Calculated properties

compound, system, theory, remark, number of free electrons per dopant
"3C-SiC:Te (F-43m, [Te] = 1.5×10²¹ cm⁻³, 3.12% of C sites)", "periodic dopants in the neutral charge state, lattice vectors of the r2SCAN-relaxed undoped host, spin-orbit effects omitted", TASK on r2SCAN geometries, not checked against measurements, 2
Si3Ge (P-4m2) with As on 12.5% of the Ge sites (1.5×10²¹ cm⁻³), "ordered alloy, periodic array of neutral dopants, at the undoped r2SCAN lattice, no spin-orbit coupling", DFT (r2SCAN), not checked against measurements, 1
ZnO (P63mc) with Mo on 2.78% of the Zn sites (1.2×10²¹ cm⁻³), "periodic array of neutral dopants, at the undoped r2SCAN lattice, site symmetry 3m, no spin-orbit coupling", HSE06 on r2SCAN geometries, not checked against measurements; one dopant per cell can't show mixed charge states, 2
"ZnO:F (P63mc, [F] = 2.6×10²¹ cm⁻³, 6.25% of O sites)", "periodic dopants in the neutral charge state, lattice vectors of the r2SCAN-relaxed undoped host, spin-orbit effects omitted", LAK on r2SCAN geometries, not checked against measurements, 1
SnO2 (space group P42/mnm) with 2.08% of the Sn atoms replaced by Ta (5.7×10²⁰ cm⁻³), "periodic dopants in the neutral charge state, lattice vectors of the r2SCAN-relaxed undoped host, spin-orbit effects omitted", DFT (r2SCAN), not checked against measurements, 1
heavily doped InP (F-43m) with 1.56% substitution of P by Te ([Te] = 3.1×10²⁰ cm⁻³), "periodic impurity array (q = 0), undoped r2SCAN+rVV10 latt. params., w/o SOC", TASK on r2SCAN geometries, not checked against measurements, 1
"Se-doped GaAs (F-43m, 6.25% of As sites substituted, 1.4×10²¹ cm⁻³)", "periodic dopants in the neutral charge state, lattice vectors of the r2SCAN-relaxed undoped host, spin-orbit effects omitted", LAK on r2SCAN geometries, not checked against measurements, 1
R3m InGaZnO4 with Hf substituted for 4% of the Ga atoms (4.9×10²⁰ cm⁻³), "gallium and zinc occupying different crystal layers, neutral dopant superlattice, r2SCAN cell parameters of the undoped host, SOC excluded", TASK on r2SCAN geometries, not checked against measurements, 1